Computed values

Within DFT-HSE06, a (11-20) slab of BaScIrO<sub>6</sub> (P312, No. 149) (10.6 Å thick film) (remark: doubtful: it includes the strain energy of another functional's geometry) is found to have a γ<sub>surf</sub> of 0.28 J m⁻².
Within DFT-r2SCAN, a (010) slab of La<sub>6</sub>BiSe<sub>5</sub> (C2/m, No. 12) (13.0 Å thick film) is found to have a γ<sub>surf</sub> of 0.91 J m⁻².
A (100) slab of AlZrTaO<sub>6</sub> (P4<sub>2</sub>nm, No. 102) (4.7 Å thick film) was studied in MACE-MPA-0 (machine-learned potential), where its γ<sub>surf</sub> equals 0.94 J m⁻².
Within optPBE-vdW, a (110) slab of HfTiMoNi (P4mm, No. 99) (4.5 Å thick film) (remark: doubtful: it includes the strain energy of another functional's geometry) is found to have a γ<sub>surf</sub> of 2.05 J m⁻².
Within vdW-DF2, the (10-10) surface of Li2IrSi3 (P63/mmc) (4.3 Å film) (remark: doubtful: it includes the strain energy of another functional's geometry) is found to have a γ<sub>surf</sub> of 0.66 J m⁻².
Within DFT-r2SCAN, a (010) slab of ordered Ga<sub>1.5</sub>Al<sub>0.5</sub>NAs (Cm, No. 8) (3.5 Å thick film) is found to have a γ<sub>surf</sub> of 0.11 J m⁻².
A (100) slab of YSc<sub>4</sub>N<sub>5</sub> (C2/m, No. 12) (18.6 Å thick film) was studied in DFT-PBEsol, where its γ<sub>surf</sub> equals 3.07 J m⁻².
A (010) slab of Y<sub>6</sub>Rh<sub>5</sub>Cu (Cmmm, No. 65) (21.5 Å thick film) was studied in DFT (LDA) (remark: doubtful: it includes the strain energy of another functional's geometry), where its γ<sub>surf</sub> equals 1.60 J m⁻².
Within DFT-HSE06, the (010) surface of Rh4NiZn (C2/m) (15.7 Å film) (remark: doubtful: it includes the strain energy of another functional's geometry) is found to have a γ<sub>surf</sub> of 2.48 J m⁻².
Within WC, a (0001) slab of Pd<sub>3</sub>In (P6<sub>3</sub>/mmc, No. 194) (20.4 Å thick film) (remark: doubtful: it includes the strain energy of another functional's geometry) is found to have a γ<sub>surf</sub> of 1.41 J m⁻².
Within r2SCAN+SOC, a (110) slab of TiIrZn<sub>2</sub> (F-43m, No. 216) (8.6 Å thick film) (remark: doubtful: the cells may differ in a second way, such as a distortion that only some of them made, so their differences needn't come from the stated change) is found to have a γ<sub>surf</sub> of 1.69 J m⁻².
Within DFT-HSE06, a (11-20) slab of CdZn<sub>2</sub>Se<sub>2</sub>Te (P3m1, No. 156) (8.4 Å thick film) is found to have a γ<sub>surf</sub> of 0.26 J m⁻².
Within Stillinger-Weber (force field), a (010) slab of ordered Cd<sub>0.4</sub>Hg<sub>0.4</sub>Zn<sub>0.2</sub>S (Cm, No. 8) (8.1 Å thick film) is found to have a γ<sub>surf</sub> of 0.85 J m⁻².
Within DFT (LDA), the (101) surface of Mg2Sc2Ir4B (I4/mmm) (18.7 Å film) (remark: doubtful: it includes the strain energy of another functional's geometry) is found to have a γ<sub>surf</sub> of 1.75 J m⁻².
Within BEEF-vdW, a (100) slab of Ta<sub>6</sub>Nb (C2/m, No. 12) (15.4 Å thick film) (remark: doubtful: it includes the strain energy of another functional's geometry) is found to have a γ<sub>surf</sub> of 2.73 J m⁻².
Within r2SCAN+rVV10, a (0001) slab of Mg<sub>3</sub>Zr<sub>4</sub> (P6<sub>3</sub>/m, No. 176) (5.0 Å thick film) is found to have a γ<sub>surf</sub> of 1.36 J m⁻².